[DFT (PBE)] Cd2SeTe (space group P3m1, No. 156), +2.25% biaxial strain in the (0001) plane: strain energy = 6.718 meV per atom, average in-plane normal stress (+ tensile, − compressive) = 1.500 GPa